Task: estimate the HISS result for an O vacancy with added NH near the interface of amorphous HfO2 on amorphous In2O3 (2.0 Å into the amorphous HfO2 from interface 1) (remark: one site in one model; a lower structure may be missing; the passivant doesn't stay bonded at the defect; includes a wider rearrangement of the stack; not checked against measurements).
Answer: passivation reaction energy (exothermic negative), chemical potentials from N$_2$ and H$_2$ molecules, Fermi level at midgap of amorphous In$_2$O$_3$ -0.92 eV and ΔE for passivation by NH$_3$ with H$_2$ released, negative if exothermic, E$_F$ at mid-gap of a-In$_2$O$_3$ 0.31 eV